Calculated properties

| Crystal | Space group | System | experimental value | Method | Remark | Result |
|---|---|---|---|---|---|---|
| NdRu2Ge2(1 0 0) | I4/mmm | film thickness 4.2 Å | - | r2SCAN+rVV10 | - | electron work function 4.33 eV |
| CsAuS(0 1 0) | Cmcm | film thickness 8.4 Å | - | TM | - | calculated direct band gap 1.720 eV |
| SrSnP2O8 | P-3 | - | SrSnP2O8 (phase not stated): optical gap 3.76 eV (UV absorption edge, UV-Vis absorption) | evGW@r2SCAN | - | calculated largest energy gap near the Fermi level 7.787 eV; calculated energy separation between the highest filled and lowest empty states 7.787 eV |
| TiTa5Al2C4 | P3m1 | Nb substituting for Ti, 1 in 4 | - | PBEsol | - | substitution energy E_sub 0.45 eV |
| CuIrS2(1 0 0) | P2/m | film thickness 17.7 Å | - | HSE06 | - | calculated band-gap energy 1.33 eV |
| RuRhCoAl(11-20) | P3m1 | film thickness 5.4 Å | - | HISS | doubtful: it includes the strain energy of another functional's geometry | surface energy per unit area 2.02 J m⁻² |
| CaIr2Sn2 | P4/nmm | - | - | PBEsol | - | formation enthalpy -0.43 eV atom⁻¹ |
| Sc5ZrSb6 | C2/m | - | - | BEEF-vdW | - | electronic density of states near the Fermi level (within about 0.4 eV) 0.329 states/eV per atom |
| Au3TaSe4 | P-43m | V substituting for Ta, 1 in 4 | - | PBEsol | - | substitution energy E_sub 0.61 eV |
| ordered Ni5AsTe0.5Se1.5 | Amm2 | - | - | r2SCAN+D3(BJ) | - | formation enthalpy -0.26 eV atom⁻¹ |
| Fe5Al3B2 | P4/mbm | O-for-B substitution, O doping level: 12.5% | - | PBEsol | - | electronic density of states near the Fermi level (within about 0.4 eV) 0.910 states/eV per atom; DOS spin polarization near E_F -48.03 %; net magnetic moment of the simulation cell (spin only) 12.27 μ_B; maximum site-projected spin moment 0.944 μ_B |
| TiNiAl2(0 0 1) | Cmcm | film thickness 9.4 Å | - | r2SCAN | - | electronic density of states near the Fermi level (within about 0.2 eV) 0.789 states/eV per atom |
| SnGe | R3m | neutral Sn vacancy (site 5 of 7), 42-atom cell | - | r2SCAN | - | electronic density of states near the Fermi level (within about 0.4 eV) 0.197 states/eV per atom |
| ordered Zr0.5Ti0.5VN2 | R-3m | P-for-N substitution (next to 3 Ti and 3 Zr), P doping level: 4.17% | - | HSE06 | doubtful: the cell isn't fully relaxed | electronic density of states near the Fermi level (within about 0.4 eV) 0.264 states/eV per atom |
| Ir3Si | I4/mcm | Zn-for-Si substitution, site fraction 1/8 | - | optB88-vdW | - | electronic density of states near the Fermi level (within about 0.4 eV) 0.675 states/eV per atom |
| NaCl-type GaTe(0 0 1) | - | film thickness 11.6 Å | - | PET-MAD-S 1.6 (machine-learned potential) | - | surface energy per unit area 0.19 J m⁻² |
| Cu2Al4AsPSe4 | C222 | - | - | BEEF-vdW | - | hole effective mass (harmonic mean over directions) 0.434 mₑ; arithmetic mean of the Voigt and Reuss shear moduli 31.39 GPa; isotropic Young's modulus in the Voigt–Reuss–Hill (VRH) scheme 81.05 GPa; max. Γ phonon freq. (computed cell) 411.9 cm⁻¹; enthalpy of mixing ΔH_mix from the I-4m2 end members CuAl2AsSe2 and CuAl2PSe2 0.623 meV atom⁻¹; Hill-averaged Poisson ratio 0.291 |
| HfZr3WC5 | R3m | - | - | optPBE-vdW | doubtful: the cells may differ in a second way, such as a distortion that only some of them made, so their differences needn't come from the stated change | electronic density of states near the Fermi level (within about 0.4 eV) 0.236 states/eV per atom |
| Ti4CrGa3(1 0 0) | I4/mmm | film thickness 6.4 Å | - | r2SCAN | - | electron work function 4.52 eV |
| MgTm | Pm-3m | - | - | HISS | - | electronic density of states near the Fermi level (within about 0.2 eV) 3.157 states/eV per atom; DOS spin polarization near E_F -80.12 %; maximum site-projected spin moment 1.475 μ_B |
| SrMg3La2(1 0 1) | P4/mmm | film thickness 15.1 Å | - | PET-OMat-S (machine-learned potential) | - | surface energy per unit area 0.67 J m⁻² |
| ZrTi2Sn2Se10 | C2/m | isolated sheet, layer count 2 | - | HSE06+D3(BJ) | - | E_vac − E_CBM 5.28 eV |
| Cu3SbSe4 | I-42m | Re substituting for Cu (site 2 of 2), 1 in 12 | - | MS-PBEl | - | electronic density of states near the Fermi level (within about 0.4 eV) 0.403 states/eV per atom |
| Ca2RhPt3Si4 | C222 | - | - | optPBE-vdW | - | electronic density of states near the Fermi level (within about 0.4 eV) 0.400 states/eV per atom |
| Fe7Co2 | P-3m1 | - | - | vdW-DF2 | - | electronic density of states near the Fermi level (within about 0.2 eV) 0.418 states/eV per atom; DOS spin polarization near E_F -15.93 %; maximum site-projected spin moment 2.650 μ_B |
| HfCoAl2 | P4/mmm | Ta-for-Hf substitution, site fraction 1/8 | - | HSE06 | - | electronic density of states near the Fermi level (within about 0.4 eV) 0.370 states/eV per atom; DOS spin polarization near E_F -21.59 %; maximum site-projected spin moment 1.408 μ_B |
| Si2CSn | Fmm2 | (100) surface, 12.8 Å film | - | HSE06 | - | valence band maximum below the vacuum level 5.11 eV |
| Cd2HgSeTe2(0 1 0) | Cm | film thickness 4.5 Å | - | N12-SX | - | E_vac − E_CBM 3.19 eV |
| GeTe2(1 1 0) | I-42d | film thickness 8.2 Å | - | HSEsol+SOC | - | valence band maximum below the vacuum level 4.62 eV |
| LiCaCoH6 | F-43m | (110) surface, 4.7 Å film | - | HSE06 | - | surface energy per unit area 0.53 J m⁻² |
| spinel Mg2VO4 | - | Ni-for-vanadium substitution, site fraction 1/4 | - | LDA | - | electronic density of states near the Fermi level (within about 0.4 eV) 0.675 states/eV per atom; net magnetic moment of the simulation cell (spin only) 0.043 μ_B; maximum site-projected spin moment 0.066 μ_B; DOS spin polarization near E_F 9.77 % |
| La6In2Al(10-10) | P-62m | film thickness 7.3 Å | - | PBEsol | - | electronic density of states near the Fermi level (within about 0.2 eV) 1.612 states/eV per atom |